DFT results

According to HSE06, NaCaScO3 [C2/m] has a calculated minimum direct band gap of 5.68 eV. At the r2SCAN level, Mn$_3$Si$_2$ [No. 139] shows an enthalpy of formation of -0.10 eV atom⁻¹. At the PBEsol level, Ti2V4H13 [Amm2] shows an atomic volume of 6.0 A^3/atom. According to r2SCAN, Gd$_2$NiSi$_2$ [No. 38] has a maximum local magnetic moment of 7.23 Bohr magnetons, a saturation magnetisation μ_0M_s of 1.73 T, a modulus of the electron spin polarization P(E$_F$) of 34 % and an energy by which FM order is favored over the best competing order of 5 meV per magnetic atom. At the HSE06 level, CuHf$_2$N$_3$ [No. 36] shows a net magnetic moment μ of 0.00 Bohr magnetons per atom. At the r2SCAN level, Ce$_4$Rh$_{12}$Si [No. 229] shows a net magnetic moment μ of 0.00 Bohr magnetons per atom. At the r²SCAN+rVV10 level, palladium(II) chloride (PdCl$_2$) [No. 66] shows a net magnetic moment μ of 0.00 Bohr magnetons per atom. At the HSE06 level, sodium ozonide (NaO$_3$) [No. 44] shows a calculated minimum direct band gap of 3.48 eV and a density of 2.17 g/cm³. According to r²SCAN+D4, CuSi$_2$O$_5$ [No. 44] has a maximum local magnetic moment of 0.69 Bohr magnetons, a saturation magnetisation μ_0M_s of 0.00 T and an energy by which FM order is favored over the best competing order of -3 meV per magnetic atom. According to r2SCAN, KTlCl$_4$ [No. 88] has a density of 3.47 g/cm³, an energy relative to the most stable decomposition products of -27 meV per atom and a cohesive energy E$_c$ of 2.73 eV atom⁻¹. At the r2SCAN level, the (210) surface of Ca$_2$TiO$_4$ [No. 227] shows a surface formation energy of 1.10 J/m^2. According to r²SCAN+U, LiGa4VO8 [C2/m] has a net magnetic moment μ of 0.00 Bohr magnetons per atom. At the r²SCAN+rVV10 level, NaLi$_2$Sb [No. 225] shows a net magnetic moment μ of 0.00 Bohr magnetons per atom. According to HSE06, lead palladium oxide (PbPdO$_2$) [No. 74] has a calculated energy gap of 1.02 eV. At the r2SCAN level, Ba2AuP [P21/m] shows an enthalpy of formation of -1.05 eV atom⁻¹. At the r2SCAN level, FeSeS [No. 31] shows an atomic volume of 14.9 A^3/atom.